sapphire (Al$_2$O$_3$), Pt$_\text{i}$ center, total magnetic moment 0 μB for q = 0 and 1 μB for q = -1, metastable configuration at q = 0
functional: DD-r2SCAN
remark: one charge is never the lowest (negative U); such values missed their lab check
energy released on relaxing charge state 0 from the equilibrium geometry of charge state -1 to its own: 1.61 eV

alpha-quartz SiO$_2$ in P3$_2$21, no. 154, F$_\text{O}$-H$_\text{i}$, net magnetization 1 μB (q = +1), 0 μB (q = 0)
functional: HISS
remark: one charge is never the lowest (negative U); such values missed their lab check
energy released on relaxing charge state 0 from the equilibrium geometry of charge state +1 to its own: 4.47 eV

rutile SnO$_2$, Fe$_\text{Sn}$ center, net magnetization 4 μB (q = 0), 5 μB (q = -1)
functional: r²SCAN
remark: such values missed their lab check
energy released on relaxing charge state 0 from the equilibrium geometry of charge state -1 to its own: 0.78 eV
S$_{HR}$ in charge state 0, from the geometry of charge state -1: 15
effective vibrational quantum ħΩ at charge 0 along the generalized coordinate Q between charge states 0 and -1: 45 meV
energy released on relaxing charge state -1 from the equilibrium geometry of charge state 0 to its own: 0.95 eV
S$_{HR}$ in charge state -1, from the geometry of charge state 0: 18
effective vibrational quantum ħΩ at charge -1 along the generalized coordinate Q between charge states 0 and -1: 46 meV

zircon-type ZrSiO$_4$, Va$_\text{Si}$ center, total magnetic moment 0 μB for q = -2 and 1 μB for q = -3, metastable configuration at q = -3
functional: HISS
remark: one charge is never the lowest (negative U); such values missed their lab check
energy released on relaxing charge state -2 from the equilibrium geometry of charge state -3 to its own: 1.05 eV
S$_{HR}$ in charge state -2, from the geometry of charge state -3: 24
effective vibrational quantum ħΩ at charge -2 along the generalized coordinate Q between charge states -2 and -3: 35 meV
energy released on relaxing charge state -3 from the equilibrium geometry of charge state -2 to its own: 0.97 eV
S$_{HR}$ in charge state -3, from the geometry of charge state -2: 24
effective vibrational quantum ħΩ at charge -3 along the generalized coordinate Q between charge states -2 and -3: 32 meV

beta-Ga$_2$O$_3$ in C2/m, no. 12, S$_\text{O}$-Va$_\text{Ga}$, Ga site with 4 O neighbours at a mean 1.84 Å and O site with 3 Ga neighbours at a mean 1.91 Å, magnetic moment 0 μ_B at q = -1 and 1 μ_B at q = -2, metastable configuration at q = -1
functional: DD-r2SCAN
remark: the same atoms are lower as another defect; a lower electronic state was found; one charge is never the lowest (negative U); such values missed their lab check
energy released on relaxing charge state -1 from the equilibrium geometry of charge state -2 to its own: 2.41 eV

m-HfO$_2$, N$_\text{O}$-N$_\text{O}$, O sites with 3 Hf ligands, mean bond length 2.08 Å, and 3 Hf ligands, mean bond length 2.08 Å, net spin moment 1 μB when the charge is +3 and 2 μB when it is +2, metastable geometry at charge +2
functional: DD-r2SCAN
remark: it has rearranged away from the named sites; such values missed their lab check
energy released on relaxing charge state +3 from the equilibrium geometry of charge state +2 to its own: 1.55 eV
S$_{HR}$ in charge state +3, from the geometry of charge state +2: 42
effective vibrational quantum ħΩ at charge +3 along the generalized coordinate Q between charge states +3 and +2: 33 meV
energy released on relaxing charge state +2 from the equilibrium geometry of charge state +3 to its own: 1.48 eV
S$_{HR}$ in charge state +2, from the geometry of charge state +3: 35
effective vibrational quantum ħΩ at charge +2 along the generalized coordinate Q between charge states +3 and +2: 38 meV

InGaZnO$_4$ in P2/m, no. 10, Si$_\text{Ga}$-Va$_\text{Ga}$, cation-ordered structure, total magnetic moment 1 μB for q = -1 and 0 μB for q = -2, metastable configuration at q = -1
functional: DD-r2SCAN
remark: one charge is never the lowest (negative U); such values missed their lab check
energy released on relaxing charge state -1 from the equilibrium geometry of charge state -2 to its own: 1.02 eV
S$_{HR}$ in charge state -1, from the geometry of charge state -2: 37
effective vibrational quantum ħΩ at charge -1 along the generalized coordinate Q between charge states -1 and -2: 23 meV
energy released on relaxing charge state -2 from the equilibrium geometry of charge state -1 to its own: 1.32 eV
S$_{HR}$ in charge state -2, from the geometry of charge state -1: 41
effective vibrational quantum ħΩ at charge -2 along the generalized coordinate Q between charge states -1 and -2: 28 meV

fluorite CaF$_2$, Y$_\text{Ca}$ center, net magnetization 0 μB (q = +1), 1 μB (q = 0)
functional: DD-r2SCAN
remark: one charge is never the lowest (negative U); from an extrapolated curve; such values missed their lab check
energy released on relaxing charge state 0 from the equilibrium geometry of charge state +1 to its own: 1.68 eV
S$_{HR}$ in charge state 0, from the geometry of charge state +1: 39

diamond cubic Si in Fd-3m, no. 227, Pt$_\text{Si}$-O$_\text{i}$, net magnetization 0 μB (q = 0), 1 μB (q = -1)
functional: r²SCAN
remark: such values missed their lab check
energy released on relaxing charge state 0 from the equilibrium geometry of charge state -1 to its own: 0.10 eV
S$_{HR}$ in charge state 0, from the geometry of charge state -1: 4.9
effective vibrational quantum ħΩ at charge 0 along the generalized coordinate Q between charge states 0 and -1: 20 meV
energy released on relaxing charge state -1 from the equilibrium geometry of charge state 0 to its own: 0.09 eV
S$_{HR}$ in charge state -1, from the geometry of charge state 0: 4.9
effective vibrational quantum ħΩ at charge -1 along the generalized coordinate Q between charge states 0 and -1: 19 meV

4H-SiC, Al$_\text{Si}$-Va$_\text{Si}$, Si(h) and Si(k) sites, total magnetization 2 μ_B (q = -1) and 3 μ_B (q = -2)
functional: DD-r2SCAN
remark: the same atoms are lower as another defect; the spin is unsure; may be a broken-symmetry spin state; the pair isn't bound at some charges; such values missed their lab check
energy released on relaxing charge state -1 from the equilibrium geometry of charge state -2 to its own: 0.24 eV
S$_{HR}$ in charge state -1, from the geometry of charge state -2: 3.5
effective vibrational quantum ħΩ at charge -1 along the generalized coordinate Q between charge states -1 and -2: 55 meV
energy released on relaxing charge state -2 from the equilibrium geometry of charge state -1 to its own: 0.24 eV
S$_{HR}$ in charge state -2, from the geometry of charge state -1: 3.5
effective vibrational quantum ħΩ at charge -2 along the generalized coordinate Q between charge states -1 and -2: 55 meV

α-quartz GeO$_2$ in P3$_1$21, no. 152, Va$_\text{O}$ center, total magnetic moment 1 μB for q = +1 and 0 μB for q = 0, metastable configuration at q = 0
functional: r²SCAN
remark: one charge is never the lowest (negative U); such values missed their lab check
energy released on relaxing charge state +1 from the equilibrium geometry of charge state 0 to its own: 1.23 eV
S$_{HR}$ in charge state +1, from the geometry of charge state 0: 47
effective vibrational quantum ħΩ at charge +1 along the generalized coordinate Q between charge states +1 and 0: 21 meV
energy released on relaxing charge state 0 from the equilibrium geometry of charge state +1 to its own: 1.17 eV
S$_{HR}$ in charge state 0, from the geometry of charge state +1: 42
effective vibrational quantum ħΩ at charge 0 along the generalized coordinate Q between charge states +1 and 0: 22 meV

rutile TiO2 in P42/mnm, Au on Ti's site, net spin 1 μB at charge 0 and 0 μB at charge -1, in a metastable form at charge 0 and -1
functional: DD-r2SCAN
remark: one charge is never the lowest (negative U); depends on the cell's size; a lower state was found; such values missed their lab check
energy released on relaxing charge state 0 from the equilibrium geometry of charge state -1 to its own: 0.85 eV
S$_{HR}$ in charge state 0, from the geometry of charge state -1: 15
effective vibrational quantum ħΩ at charge 0 along the generalized coordinate Q between charge states 0 and -1: 49 meV
energy released on relaxing charge state -1 from the equilibrium geometry of charge state 0 to its own: 0.81 eV
S$_{HR}$ in charge state -1, from the geometry of charge state 0: 14
effective vibrational quantum ħΩ at charge -1 along the generalized coordinate Q between charge states 0 and -1: 48 meV